formula	case	functional	result
Sb ad-cluster of 3 atoms on Co(0001)	lowest-energy flat-lying configuration	RPBE	shortest Sb-Sb bond length in the cluster 3.09 Å; d$_{min}$ to surface Co 2.53 Å; net Bader charge of the cluster 0.20 e; sum of the Hirshfeld spin moments of the cluster atoms 0.3 μ_B; binding energy of the cluster to the surface, relative to the free cluster in the same frozen geometry (positive if bound) 5.99 eV
Sb_3 on Ru(0001) with 1 ML of H in fcc hollows	energetically preferred 3D or upright adsorption geometry	r2SCAN+rVV10	shortest Sb-Sb bond length in the cluster 2.76 Å; d$_{min}$ to surface Ru 2.63 Å; net Bader charge of the cluster 0.50 e; sum of the Hirshfeld spin moments of the cluster atoms 0.0 μ_B; binding energy of the cluster to the surface, relative to the free cluster in the same frozen geometry (positive if bound) 2.96 eV